We ran HSE06 hybrid DFT on SrCu2GeSb2 (P-3m1) (-1% biaxial strain in the (0001) plane) (remark: doubtful) and found that its calculated lowest direct bandgap is 0.492 eV.